Calculated properties

With ωB97M-V/SMD//B3LYP-D4 with no outer waters, we obtain for the aqueous conversion of [Cr(HO2)(OH)(H2O)4]⁺ (octahedral, quartet, ligand bound by 1 O, protonated at O) to [Cr(O2)(H2O)4]⁺ (octahedral, quartet, ligand bound by 2 O) (balanced by liquid water; ligand, in any protonation state: peroxide) (remark: not checked against measurements) a standard-state Gibbs free energy change (25 °C) of 5.6 kJ/mol. Calculations on the aqueous conversion of [TaO(C2H4NO2)(OH)3]⁻ (distorted octahedral, singlet, ligand bound by 1 amine N and 1 carboxyl O) to [TaO(C2H5NO2)(OH)4]⁻ (octahedral, singlet, ligand bound by 1 carboxyl O, protonated at amine N) (balanced by liquid water; ligand, in any protonation state: glycinate) with r2SCAN-D4/SMD//B3LYP-D4 with no outer waters (remark: not checked against measurements) yield a standard-state Gibbs free energy change (25 °C) of 18.3 kJ/mol. With LC-ωPBE-D3(BJ)/SMD//B3LYP-D4 with no outer waters, we obtain for the aqueous conversion of [Co(C5H7O2)(H2O)4]⁺ (octahedral, quartet, ligand bound by 2 carbonyl O) to [Co(C5H7O2)(H2O)3]⁺ (trigonal bipyramidal, quartet, ligand bound by 2 carbonyl O) (balanced by liquid water; ligand, in any protonation state: acetylacetonate) (remark: not checked against measurements) a standard-state Gibbs free energy change (25 °C) of 6.2 kJ/mol. Calculations on the aqueous conversion of [ReO3Cl(OH)(H2O)]⁻ (distorted octahedral, singlet) to [ReO3Cl(OH)]⁻ (trigonal bipyramidal, singlet) (water gained or lost referenced to the liquid) with ωB97M-V/SMD//B3LYP-D4 with no outer waters (remark: not checked against measurements) yield a standard-state Gibbs free energy change (25 °C) of -19.9 kJ/mol. Calculations on the aqueous conversion of [MoO2(C2H5O2)(OH)(H2O)] (distorted octahedral, singlet, ligand bound by 1 alcohol O and 1 alcohol OH, protonated at coordinated alcohol O) to [MoO2(C2H5O2)(OH)] (trigonal bipyramidal, singlet, ligand bound by 1 alcohol O and 1 alcohol OH, protonated at coordinated alcohol O) (balanced by liquid water; ligand, in any protonation state: ethylene glycol) with r2SCAN-D4/SMD//B3LYP-D4 with no outer waters (remark: not checked against measurements) yield a standard-state Gibbs free energy change (25 °C) of 2.6 kJ/mol. Calculations on the aqueous conversion of [Ce(C2O4)(H2O)6]⁺ (dodecahedral, doublet, ligand bound by 2 carboxyl O) to [Ce(C2O4)(H2O)5]⁺ (capped trigonal prismatic, doublet, ligand bound by 2 carboxyl O) (balanced by liquid water; ligand, in any protonation state: oxalate) with ωB97M-V/SMD//B3LYP-D4 with no outer waters (remark: not checked against measurements) yield a standard-state Gibbs free energy change (25 °C) of 4.7 kJ/mol. Calculations on the aqueous conversion of [Co(C2O4)2(H2O)2]²⁻ (octahedral, quartet, ligand bound by 4 carboxyl O) to [Co(C2O4)2(H2O)3]²⁻ (octahedral, quartet, ligand bound by 3 carboxyl O) (balanced by liquid water; ligand, in any protonation state: oxalate) with ωB97M-V/SMD//B3LYP-D4 with no outer waters (remark: not checked against measurements) yield a standard-state Gibbs free energy change (25 °C) of 29.4 kJ/mol. With r2SCAN-D4/SMD//B3LYP-D4 with no outer waters, we obtain for the aqueous conversion of [Si(C6H4O2)3]²⁻ (octahedral, singlet, ligand bound by 6 phenolic O) to [Si(C6H4O2)2(C6H5O2)(OH)]²⁻ (octahedral, singlet, ligand bound by 5 phenolic O, protonated at phenolic O) (balanced by liquid water; ligand, in any protonation state: catecholate) (remark: not checked against measurements) a standard-state Gibbs free energy change (25 °C) of 29.7 kJ/mol.